## CdHg2Te4Zn (R3m, no. 160)
PBEsol results
E_form: -0.25 eV per atom

## BaNaO6ScW (F-43m, no. 216)
vdW-DF2 results
remark: doubtful
hole effective mass (harmonic mean over directions): 1.706 m₀

## Pd3Au (I4/mmm), -2.25% biaxial strain in the (100) plane
optB88-vdW results
average volume per atom: 15.8 Å3/atom

## PdRuSi2 (Fm-3m, no. 225), at the lattice parameters of RuPdGa2
HISS results
calculated bandgap energy: 0.00 eV